Calculated properties

When the yttrium tantalum technetium oxide Y11Ta4TcO28 [P1] is calculated with DFT-HSE06, the calculated E_gap is 2.96 eV.
We ran r2SCAN+rVV10 on Se5S [P1] and found that its elastic shear modulus is 10 GPa and its Young's modulus E is 24 GPa.
We ran DFT-r2SCAN on TiTa2Si6 [C222] (slab: large) and found that its meta-GGA (r2SCAN) adsorption energy for *H is -0.44 eV.
We ran r2SCAN+rVV10 on an ordered Ba0.25Ca0.75Te0.5Se0.5(001) slab [P4/nmm] and found that its ionisation energy is 3.32 eV.
When Fr2Au intermetallic [P-3m1] is calculated with r2SCAN+rVV10, the formation energy from the elements is -0.14 eV atom⁻¹.
When the (110) face of strontium lanthanum beryllium nitride SrLa2BeN3 [P4/mmm] is calculated with DFT-PBEsol, the surface energy γ is 0.58 J m-2.
We ran RPBE on CaZn11 intermetallic [I41/amd] (slab: large) (remark: relaxed again to a volume 9% larger than its try's) and found that its energy of hydrogen adsorption with the revised Perdew–Burke–Ernzerhof (RPBE) functional is 0.04 eV, its ΔE_CO* (RPBE) is -0.35 eV and its RPBE adsorption energy of H relative to that of CO is 0.39 eV.
When the lead terbium iodide PbTb2I2 [P-3m1] is calculated with r2SCAN+rVV10, the elastic shear modulus is 14 GPa and the Young's modulus E is 36 GPa.